La3Th (P4/mmm) | DFT-PBEsol | ρ(300 K): 87.7 μΩ·cm
CaZn(SCN)4 (I-4) | DFT-r2SCAN | electronic contribution to the dielectric constant from r2SCAN: 3.13
CsSb3O4I2 (P1) | DD-RSH-CAM with spin-orbit coupling | computed DD-RSH-CAM minimum direct gap minus fundamental gap: 0.02 eV
Li2Ca4Si2O9 (I-42m) | GW (G₀W₀@r²SCAN) | computed bandgap: 6.43 eV
Mg3IrAl3Si2 (P-62m) | a learned potential, which relaxed it where DFT didn't | equilibrium volume predicted by a machine-learned interatomic potential: 16.92 Å³ per atom | formation energy of the structure optimised solely with a machine-learnt potential: -0.363 eV per atom | ML-predicted energy above hull at the ML-relaxed geometry: 55 meV per atom
CaLaO(BO3) (R32) | DFT-r2SCAN | atomic volume: 13.4 Å³ per atom
BaMg2Ag4Si2 (P4/mmm) | phonons alone in r²SCAN, at 300 K | electronic mean free path ℓ at T = 300 K calculated with r²SCAN: 12.8 nm
tetragonal Pt2Si | DFT-PBEsol | computed bandgap: 0.00 eV
LiCa3N (Pm-3m) | DFT-r2SCAN | minimum over directions of the r2SCAN phonon-limited resistivity ρ at 300 K: 16.84 μΩ·cm | maximum-to-minimum directional resistivity ratio from the r²SCAN functional: 1 | phonon-limited electrical resistivity at 77 K from the Ziman formula: 1.72 μΩ·cm | phonon-limited temperature coefficient of resistivity α (r2SCAN, 300 K): 0.393 % per K | Drude momentum relaxation time at T = 300 K calculated with r²SCAN: 19.7 fs | Drude plasma frequency calculated with r2SCAN: 3.84 eV
Cs2PdCl6 (Fm-3m) | DFT-HSE06 | computed direct gap Eg^dir: 2.50 eV
FeNiBe3 (Cmcm), NM calculation | DFT-r2SCAN | ΔEf: -0.13 eV per atom
AlWO4 (C2/m) | DFT-r2SCAN | ΔEf: -2.58 eV per atom
KInTe2 (I4/mcm), gap: own, wavelength: 589, thickness: 500 | r²SCAN+rVV10 with independent particles and r²SCAN+rVV10's gap, at long wavelengths | independent-particle refractive index in the long-wavelength limit: 2.76 | static birefringence Δn (IPA): 0.321
Pb2ZnWO6 (I4mm) | r²SCAN+rVV10 | density: 9.58 g/cm³ | formation energy with respect to competing phases: 22 meV per atom | cohesive energy: 5.18 eV per atom
AlICl4 (C2) | DFT-HSE06 | computed bandgap: 3.00 eV
BaTaNbO6 (P-1) | a symmetry test for piezoelectricity | unsigned longitudinal piezoelectric modulus d in the c direction: 0.0 pC/N | maximum thickness-mode coupling k_t² for longitudinal bulk acoustic waves: 0.0 % | piezoelectric charge coefficient d33 along the direction of its maximum: 0.0 pC/N | e33,max: 0.00 C/m2 | max. clamped-film piezoelectric constant e31,f: 0.00 C/m2 | largest g33 over all crystal orientations: 0 mV m/N